First-principles data

Formula  Symmetry  Functional  Enthalpy of formation [eV atom⁻¹]
titanium orthosilicate  I-4m2, No. 119  r²SCAN  -3.06